## TiZr₂S₆ (P3̄m1, #164), neutral titanium vacancy, periodic cell with 36 atoms
HSE06+D3(BJ) results
calculated maximum bandgap in the neighbourhood of the Fermi energy: 0.485 eV
calculated gap between the highest occupied and lowest unoccupied levels: 0.000 eV

## Hf4NiSn (P4/mcc), Bi substituting for Sn, 1 in 4
SevenNet-l3i5 (machine-learned potential) results
ΔE_sub: 0.78 eV

## MgCa₄(001) (P4̄2₁c, #114), 15.4 Å thick film
MVS results
calculated band-gap energy: 0.00 eV

## AlZn₅Sr₆ (Cmmm, #65)
DFT-PBEsol results
E_f: -0.13 eV/atom

## HfSn2SiO8 (I-4m2), neutral Sn vacancy (8-fold site), 48-atom cell
r2SCAN-L results
net μ_spin per cell: 4 μB
highest spin magnetic moment among all atomic sites: 0.385 μB

## CoRu₂(112̄0) (P6̄m2, #187), 4.0 Å thick film
DFT-PBEsol results
work function: 4.48 eV

## Pd6Au5In (Immm), neutral Pd vacancy (next to 7 Au, 1 In and 4 Pd), 36-atom cell, from the pure elements
SevenNet-0 (machine-learned potential) results
formation enthalpy: 0.76 eV

## Y₂Te₃(001) (Fddd, #70), 19.3 Å thick film
WC results
VBM depth below vacuum: 4.91 eV

## MgBaO₂(010) (Pnma, #62), 8.7 Å thick film
MS0 results
calculated smallest direct gap: 2.491 eV

## Zn₄FeSc₅(110) (P4/mmm, #123), 4.6 Å thick film
DFT-PBEsol results
surface energy: 1.45 J m-2

## AlZnLa(010) (Pnma, #62), 9.3 Å thick film
DFT-HSE06 results
remark: doubtful: it includes the strain energy of another functional's geometry
surface energy: 1.17 J m-2

## CrZnScO₄ (Imma, #74), neutral scandium vacancy, periodic cell with 28 atoms
DFT-r2SCAN results
mean outward NN displacement Δr around the defect: 0.131 Å
maximum host-atom displacement: 0.187 Å

## Cu₁₀ZrHf₅ (I4mm, #107)
DFT-PBEsol results
mean atomic volume: 15.1 Å³/atom

## Zn₂CdSe₂Te(112̄0) (P3m1, #156), 4.2 Å thick film
rev-vdW-DF2 results
E_vac − E_CBM: 3.42 eV

## Mo₂W₂Nb₃(101̄1) (R3̄m, #166), 7.7 Å thick film
PET-OMAD-S (machine-learned potential) results
surface energy: 3.27 J m-2

## VInO₄-V, indium-site rhenium, 1 out of 4
rev-vdW-DF2+U results
net μ_spin per cell: 4 μB
highest spin magnetic moment among all atomic sites: 1.373 μB